Q: What does r2SCAN give for an In atom (bonded to 6 O; 3.82 Å from the defect) at interstitial H (charge +1; as a hydroxyl; nearest metals In at 2.7 Å, In at 2.7 Å, In at 2.7 Å, In at 3.2 Å and In at 3.8 Å) in In2O3 (amorphous) (remark: not checked against measurements; a learned potential made the glass; the structure isn't a minimum in HSE06; without the cell's charged background, about 0.2 eV higher per unit of positive charge; with the core hole its sign may differ)?
A: The In 1s XPS binding energy shift (initial-state approximation) referenced to the mean of all In sites in the defect-free film is -0.54 eV and the initial-state contribution to the In 1s binding energy shift, referenced to the same atom with no defect present is 0.03 eV.

Task: estimate the r2SCAN result for an In atom (bonded to 5 O; 3.17 Å from the defect) at an O vacancy holding one H (charge -1; as H on metal; the missing O was bonded to 3 In and 1 Ga; nearest metals Ga at 1.6 Å, In at 1.8 Å, In at 2.3 Å, In at 2.7 Å and In at 3.4 Å) in amorphous In-Ga-Zn oxide (In:Ga:Zn = 3:1:1) (remark: not checked against measurements; a learned potential made the glass; metals trap two of the electrons, and in HSE06 such forms are almost never as stable as charge +1; without the cell's charged background, about 0.2 eV higher per unit of positive charge; with the core hole its sign may differ).
Answer: In 1s XPS binding energy shift (initial-state approximation) referenced to the mean of all In sites in the defect-free film 0.04 eV and initial-state contribution to the In 1s binding energy shift, referenced to the same atom with no defect present 0.04 eV

Q: What does r2SCAN give for an In atom (with a share of the trapped electrons; neighbours O at 2.08, 2.15 and 2.18 Å; nearest metal In at 2.85 Å; 2.3 Å from the defect) at an O vacancy holding one H (charge -1; as H on metal; the missing O was bonded to 1 In and 2 Ga; nearest metals Ga at 1.9 Å, Ga at 2.0 Å, In at 2.3 Å, In at 3.0 Å and Zn at 3.5 Å) in amorphous oxide with a metal composition of In:Ga:Zn = 2:1:1 (remark: not checked against measurements; a learned potential made the glass; it may ionize in a larger cell; metals trap two of the electrons, and in HSE06 such forms are almost never as stable as charge +1; without the cell's charged background, about 0.2 eV higher per unit of positive charge; with the core hole its sign may differ)?
A: The In 1s XPS binding energy shift (initial-state approximation) referenced to the mean of all In sites in the defect-free film is 0.10 eV and the initial-state contribution to the In 1s binding energy shift, referenced to the same atom with no defect present is 0.02 eV.

Q: What does r2SCAN give for an In atom (bonded to 5 O; to 6 O without the defect; 2.28 Å from the defect) at an O vacancy (charge 0; the missing O was bonded to 4 In; nearest metals In at 1.8 Å, In at 2.1 Å, In at 2.3 Å, In at 2.7 Å and Ga at 3.7 Å) in amorphous ternary oxide containing indium and gallium in a mole ratio of 2 to 1 (remark: not checked against measurements; a learned potential made the glass; with the core hole its sign may differ)?
A: The In 1s XPS binding energy shift (initial-state approximation) referenced to the mean of all In sites in the defect-free film is 0.28 eV and the initial-state contribution to the In 1s binding energy shift, referenced to the same atom with no defect present is 0.20 eV.

Task: estimate the r2SCAN result for an In atom (bonded to 5 O; 3.24 Å from the defect) at interstitial H (charge -1; as H on metal; nearest metals In at 1.7 Å, Ga at 2.5 Å, Ga at 3.1 Å, Ga at 3.1 Å and In at 3.2 Å) in amorphous oxide with a metal composition of In:Ga:Zn = 1:2:1 (remark: not checked against measurements; a learned potential made the glass; usually not the lowest form at this charge; without the cell's charged background, about 0.2 eV higher per unit of positive charge; with the core hole its sign may differ).
Answer: In 1s XPS binding energy shift (initial-state approximation) referenced to the mean of all In sites in the defect-free film 0.02 eV and initial-state contribution to the In 1s binding energy shift, referenced to the same atom with no defect present 0.07 eV

Q: What does r2SCAN give for an In atom (bonded to 5 O; to 6 O without the defect; 2.29 Å from the defect) at an O vacancy (charge +2; the missing O was bonded to 3 In; nearest metals In at 2.3 Å, In at 2.4 Å, In at 2.4 Å, In at 3.2 Å and In at 3.5 Å) in amorphous ternary oxide containing indium and zinc in a mole ratio of 5 to 1 (remark: not checked against measurements; a learned potential made the glass; without the cell's charged background, about 0.2 eV higher per unit of positive charge; with the core hole its sign may differ)?
A: The In 1s XPS binding energy shift (initial-state approximation) referenced to the mean of all In sites in the defect-free film is 0.20 eV and the initial-state contribution to the In 1s binding energy shift, referenced to the same atom with no defect present is 0.56 eV.

Q: What does r2SCAN give for an In atom (bonded to 5 O and 1 H; to 6 O without the defect; 2.26 Å from the defect) at an O vacancy holding two H (charge +2; as one H on metal and a hydroxyl; the missing O was bonded to 4 In; nearest metals In at 2.1 Å, In at 2.3 Å, In at 2.3 Å, In at 2.7 Å and Zn at 3.7 Å) in amorphous ternary oxide containing indium and zinc in a mole ratio of 2 to 1 (remark: not checked against measurements; a learned potential made the glass; without the cell's charged background, about 0.2 eV higher per unit of positive charge; with the core hole its sign may differ)?
A: The In 1s XPS binding energy shift (initial-state approximation) referenced to the mean of all In sites in the defect-free film is 0.32 eV and the initial-state contribution to the In 1s binding energy shift, referenced to the same atom with no defect present is 0.20 eV.

Task: estimate the r2SCAN result for an In atom (bonded to 5 O and 1 H; to 5 O without the defect; 2.12 Å from the defect) at interstitial H (charge -1; as H on metal; nearest metals In at 1.8 Å, In at 2.1 Å, In at 3.1 Å, Ga at 3.3 Å and Ga at 3.3 Å) in amorphous ternary oxide containing indium and gallium in a mole ratio of 1 to 1 (remark: not checked against measurements; a learned potential made the glass; usually not the lowest form at this charge; includes a lasting rearrangement of the glass; without the cell's charged background, about 0.2 eV higher per unit of positive charge; with the core hole its sign may differ).
Answer: In 1s XPS binding energy shift (initial-state approximation) referenced to the mean of all In sites in the defect-free film -0.07 eV and initial-state contribution to the In 1s binding energy shift, referenced to the same atom with no defect present 0.06 eV

Q: What does r2SCAN give for an In atom (bonded to 5 O; 3.71 Å from the defect) at interstitial H (charge -1; as H on metal; nearest metals Zn at 1.7 Å, In at 1.9 Å, In at 3.1 Å, Zn at 3.2 Å and In at 3.2 Å) in amorphous oxide with a metal composition of In:Ga:Zn = 4:1:1 (remark: not checked against measurements; a learned potential made the glass; usually not the lowest form at this charge; without the cell's charged background, about 0.2 eV higher per unit of positive charge; with the core hole its sign may differ)?
A: The In 1s XPS binding energy shift (initial-state approximation) referenced to the mean of all In sites in the defect-free film is 0.44 eV and the initial-state contribution to the In 1s binding energy shift, referenced to the same atom with no defect present is -0.01 eV.

Task: estimate the r2SCAN result for an In atom (bonded to 4 O and 1 H; to 6 O without the defect; 1.91 Å from the defect) at an O vacancy with one H 4.0 Å away (charge -1; as H on metal; the missing O was bonded to 1 In, 1 Ga and 1 Zn; the metals nearest to the vacant site are Ga at 1.4 Å, In at 1.7 Å, Zn at 2.2 Å, Zn at 3.3 Å and In at 3.5 Å) in InGaZnO4 (amorphous) (remark: not checked against measurements; a learned potential made the glass; metals trap two of the electrons, and in HSE06 such forms are almost never as stable as charge +1; without the cell's charged background, about 0.2 eV higher per unit of positive charge; with the core hole its sign may differ).
Answer: In 1s XPS binding energy shift (initial-state approximation) referenced to the mean of all In sites in the defect-free film -0.03 eV and initial-state contribution to the In 1s binding energy shift, referenced to the same atom with no defect present 0.32 eV

Task: estimate the r2SCAN result for an In atom (bonded to 5 O; 3.80 Å from the defect) at an O vacancy (charge +2; the missing O was bonded to 1 In and 3 Zn; nearest metals In at 1.9 Å, Zn at 2.2 Å, Zn at 2.6 Å, Zn at 3.0 Å and Zn at 3.3 Å) in amorphous In-Zn oxide (In:Zn = 1:1) (remark: not checked against measurements; a learned potential made the glass; includes a lasting rearrangement of the glass; without the cell's charged background, about 0.2 eV higher per unit of positive charge; with the core hole its sign may differ).
Answer: In 1s XPS binding energy shift (initial-state approximation) referenced to the mean of all In sites in the defect-free film 0.07 eV and initial-state contribution to the In 1s binding energy shift, referenced to the same atom with no defect present 0.09 eV

Task: estimate the r2SCAN result for an In atom (bonded to 6 O; 3.21 Å from the defect) at interstitial H (charge -1; as H on metal; nearest metals Zn at 1.6 Å, Zn at 1.7 Å, Zn at 2.8 Å, Zn at 2.8 Å and Ga at 3.0 Å) in amorphous oxide with a metal composition of In:Ga:Zn = 2:1:3 (remark: not checked against measurements; a learned potential made the glass; usually not the lowest form at this charge; without the cell's charged background, about 0.2 eV higher per unit of positive charge; with the core hole its sign may differ).
Answer: In 1s XPS binding energy shift (initial-state approximation) referenced to the mean of all In sites in the defect-free film -0.28 eV and initial-state contribution to the In 1s binding energy shift, referenced to the same atom with no defect present 0.02 eV